First-principles data

a mean-field microkinetic model on rev-vdW-DF2 (worse than guessing on published processes) run on thermal ALD of Ru on Ru(0001) from Ru(CH2CHCH2)2(cod), then O2, then H2, doses: 10 Pa for 2 s then 100 Pa for 10 s then 100 Pa for 10 s, with 5 s purges, cod: 1,5-cyclooctadiene (remark: this model missed its lab check; the model has no sink for the precursor's carbon, so any that stays limits growth; no growth of Ru, with solid RuO2 favoured; that may be false, as this functional puts deposition too far uphill) finished: net Ru growth per cycle (100 °C) = 0.00 atoms/nm²
a mean-field microkinetic model on r2SCAN+rVV10//rev-vdW-DF2 (worse than guessing on published processes) run on thermal ALD of RuSi on Ru/Si-terminated CsCl-type RuSi(110) from Ru(chd)(CO)3, then Si2H6, doses: 10 Pa for 2 s then 100 Pa for 10 s, with 5 s purges, chd: 1,3-cyclohexadiene (remark: this model missed its lab check; growth from the precursor alone may be false; the model has no sink for the precursor's carbon, so any that stays limits growth; unlimited, CVD-like growth from an endless supply of gas, off the film's composition, with solid C favoured) finished: net Ru growth per cycle (400 °C) = 0.46 atoms/nm², net Si growth per cycle (400 °C) = 0.69 atoms/nm²